Simulation summary

crystal	case	functional	remark	result
non-crystalline In–Ga–Zn oxide with [In]:[Ga]:[Zn] = 1:4:1	O atom (bonded to 1 In, 1 Ga and 1 Zn; 3.82 Å from the defect) at interstitial H (charge +1; as a hydroxyl; nearest metals Ga at 2.4 Å, In at 2.7 Å, Ga at 3.0 Å, Zn at 3.1 Å and Ga at 3.4 Å)	r2SCAN meta-GGA	not checked against measurements; a learned potential made the glass; without the cell's charged background, about 0.2 eV higher per unit of positive charge; with the core hole its sign may differ	initial-state chemical shift of the O 1s binding energy from its mean in the defect-free film -0.25 eV; ΔEB(O 1s, initial state) with respect to the same site in the defect-free cell 0.27 eV
regular near-interface Ge–Ge bond in GeO₂/Ge(001) model 2	0.0 Å into the Ge from interface 1, at a site bonded to 3 Ge + 1 O, Fermi level at the VBM of Ge	r2SCAN meta-GGA	one site in one model; not checked against measurements	formation energy for charge 0 with the neutral as-built site as zero 0.00 eV